Calculated properties

optB88-vdW predicts that orthorhombic Ti2Nb2CN3 (space group #47) (+1% uniaxial strain along [010]) has a near-Fermi-level density of states (DOS, window half-width ≈ 0.2 eV) of 0.407 states/eV per atom.

PBEsol gives hexagonal LaGa2 (space group #191) a near-Fermi-level density of states (DOS, window half-width ≈ 0.2 eV) of 0.554 states/eV per atom and a mean Fermi speed of 4.563 10⁵ m/s.

PBEsol gives tetragonal Fe2RhCo (space group #123) (+3.38% shear strain between [100] and [001]) a near-Fermi-level density of states (DOS, window half-width ≈ 0.2 eV) of 0.817 states/eV per atom, a mean Fermi speed of 2.894 10⁵ m/s, a spin polarization P close to the Fermi level of -63.73 %, a maximum local spin moment of 2.903 μ_B, a strain energy per atom of 5.888 meV per atom and a shearing stress of 4.620 GPa.

PBEsol gives orthorhombic MoFeB2 (space group #26) (-1% biaxial strain in the (100) plane) a near-Fermi-level density of states (DOS, window half-width ≈ 0.2 eV) of 0.614 states/eV per atom, a spin polarization P close to the Fermi level of -38.37 %, a maximum local spin moment of 1.389 μ_B, a strain energy per atom of 3.470 meV per atom and an average in-plane normal stress (+ tensile, − compressive) of -5.957 GPa.

LDA predicts that trigonal CdHgAsCl (space group #156) has a near-Fermi-level density of states (DOS, window half-width ≈ 0.2 eV) of 0.154 states/eV per atom and a mean Fermi speed of 3.846 10⁵ m/s.

LDA gives trigonal TaWS2Se2 (space group #156) a near-Fermi-level density of states (DOS, window half-width ≈ 0.2 eV) of 0.432 states/eV per atom.

revTPSS predicts that monoclinic Co2PdNiGe4 (space group #6) (+2% uniaxial strain along [010]) has a near-Fermi-level density of states (DOS, window half-width ≈ 0.2 eV) of 0.270 states/eV per atom.

SCAN predicts that orthorhombic VWSi4 (space group #22) (on the lattice of TiWSi4) has a near-Fermi-level density of states (DOS, window half-width ≈ 0.2 eV) of 0.518 states/eV per atom.